Computed values

amorphous InGaZnO4 with 6.9 OH per nm², band of the O-H stretch of hydrogen-bonded OH bonded to two Zn (one mode per cell) at the reacting site before the step O-H* + O-AlCl2* → (O)2AlCl* + HCl (earlier: AlCl3 monomer binds at O-H and loses Cl as HCl), 1.2 nm² cell; PBEsol (remark: such values missed their lab check in r2SCAN+rVV10; one small patch, and a learned potential made the glass; other bonds also changed, which the equation doesn't show); harmonic normal-mode frequency 3429 cm⁻¹
(101) surface of α-cristobalite SiO2 with 4.9 Q³ silanols/nm², band of the Si-O stretch of O bonded to Mo and Si (mixed with the Mo-O stretch of O bonded to Mo and Si; one mode per cell) at the reacting site after the step O-MoOCl3* + H2S → O-MoOCl2(SH)* + HCl (earlier: MoOCl4 binds at O-H and loses Cl as HCl), 1.6 nm² surface cell; rev-vdW-DF2 (remark: such values missed their lab check in r2SCAN+rVV10; the product may have lower forms); harmonic normal-mode frequency 944 cm⁻¹
Ru(0001) surface with a (2×2) overlayer of O in hcp hollows at 0.25 ML coverage, band of the umbrella of CH3 bonded to N (mixed with the antisymmetric deformation of CH3 bonded to N; 8 modes per cell) at the reacting site after the step Ti(NMe2)4 → Ti(NMe2)3* + NMe2*, 1.0 nm² surface cell; rev-vdW-DF2 (remark: such values missed their lab check in r2SCAN+rVV10; the product may have lower forms); intensity-weighted average harmonic wavenumber 1386 cm⁻¹
(2×1)-reconstructed Si(100) surface with each dimer atom capped by a single H, band of the C-C stretch of CH bonded to two C and Ru (mixed with the bend of CH bonded to two C and Ru; the 2nd highest in wavenumber of 3 such; one mode per cell) at the reacting site after the step Si-H* + Ru(EtCp)(dmpd) → Si-Ru(EtCp)* + Hdmpd (dmpd = 2,4-dimethylpentadienyl), 1.2 nm² surface cell; r²SCAN+rVV10 (remark: the product may have lower forms); harmonic normal-mode frequency 1423 cm⁻¹
β-Si3N4(0001) with 6.0 NH2/nm² and 6.0 NH/nm², band of the antisymmetric Si-N stretch of NH2 bonded to two Si (one mode per cell) at the reacting site after the step N-H* + MoF6 → N-MoF5* + HF, 1.5 nm² surface cell; r²SCAN+rVV10 (remark: such values missed their lab check in r2SCAN+rVV10; other bonds also changed, which the equation doesn't show; the product may have lower forms; less sure, as it couples to atoms that were held); harmonic normal-mode frequency 731 cm⁻¹; ν̃_harm with H replaced by ²H 676 cm⁻¹
Mo(110) (clean), gain peak (mostly the antisymmetric deformation of CH3 bonded to three Mo) in the infrared difference spectrum (after less before, reacting groups only, field normal to the surface, 20 cm-1 line width) of the step NMe2* → NMe* + CH3* (earlier: NMe2 is adsorbed alone), 1.1 nm² surface cell; r²SCAN+rVV10 (remark: such values missed their lab check in r2SCAN+rVV10; the product may have lower forms); harmonic normal-mode frequency 1295 cm⁻¹
GaN, B(Ga)-V(N), charge +3, Cs symmetry, local vibrational mode: the 8th highest of 9, in a phonon gap; r²SCAN (remark: its lab check passed, but had no case like this); mode frequency (harmonic) 422 cm⁻¹; harmonic LVM frequency for ¹⁰B instead of ¹¹B at the defect B site 426 cm⁻¹
hydroxylated α-Al2O3(0001), with 15.3 bridging OH per nm², gain peak (mostly the antisymmetric C-H stretch of CH2 bonded to two C) in the infrared difference spectrum (after less before, reacting groups only, field normal to the surface, 20 cm-1 line width) of the step O-H* + Ru(EtCp)2 → O-Ru(EtCp)* + EtCpH, 1.4 nm² cell; r²SCAN+rVV10 (remark: such values missed their lab check in r2SCAN+rVV10; the product may have lower forms); harmonic normal-mode frequency 3004 cm⁻¹